Simulation summary

- Ru4Ni3(100) in No. 12, 8.5 Å thick layer: DFT-PBEsol γ_surf 3.16 J m-2
- Fe2TlSe2(100) in No. 139, 5.4 Å thick layer: DFT-HSE06 (remark: doubtful: it includes the strain energy of another functional's geometry) γ_surf 0.52 J m-2
- RhZn2Ga in P21/m, (010) surface, 6.2 Å film: DFT-r2SCAN γ_surf 1.29 J m-2
- Ta4WRu in P4/mmm, (110) surface, 6.8 Å film: DFT-PBEsol γ_surf 3.06 J m-2
- InSbSe2(11-20) in No. 166, 18.7 Å thick layer: r²SCAN+rVV10+SOC (remark: doubtful: it includes the strain energy of another functional's geometry) γ_surf 0.44 J m-2
- Li4SrAs2(11-20) in No. 166, 10.9 Å thick layer: DFT-r2SCAN γ_surf 0.85 J m-2
- CuInSn(101) in No. 131, 10.9 Å thick layer: DFT-r2SCAN γ_surf 0.63 J m-2
- magnesium germanium nitride(110) in No. 122, 10.0 Å thick layer: rMS-RPBEl (remark: doubtful: it includes the strain energy of another functional's geometry) γ_surf 1.67 J m-2